crystal, space group, case, functional, remark, E_f [eV]
Al₂Cu₅Ni, "P4/mmm, tetragonal", "neutral point defect Cu_Al (next to 8 Cu and 4 Ni), 32-atom host supercell, chemical potentials taken from the elemental phases", WC, doubtful: it includes the strain energy of another functional's geometry, 1.29
CHf₃N₅Zr₃, "Pmm2, orthorhombic", "neutral point defect V_N (site 4 of 5), 24-atom host supercell, chemical potentials taken from the elemental phases", optB88-vdW, doubtful: it includes the strain energy of another functional's geometry, 3.99
titanium orthosilicate (TiSiO₄), "F4̄3m, cubic", "neutral point defect V_Si, 24-atom host supercell, chemical potentials taken from the elemental phases", GGA-PBEsol, -, 16.76
AuIn₄IrSr₂, "Amm2, orthorhombic", "neutral point defect V_Au, 32-atom host supercell, chemical potentials taken from the elemental phases", r²SCAN, -, 1.63